DFT results

H6O2LiTiF6 (C2/m) by r²SCAN+U+rVV10 => electron density of states mass 12 m_e, effective density of conduction states at 300 K 1.1e+21 per cm³, distance to the next conduction band of its spin 0.10 eV, distance to the conduction bottom of the other spin 0.70 eV, hole density of states mass 21 m_e, effective density of valence states at 300 K 2.4e+21 per cm³
Rb2MgTe2O6 (R-3m) by DFT (r2SCAN) => electron density of states mass 7.6 m_e, effective density of conduction states at 300 K 5.3e+20 per cm³, distance to the next conduction band 0.32 eV, hole mass 5.3 m_e, hole density of states mass 12 m_e, effective density of valence states at 300 K 1.1e+21 per cm³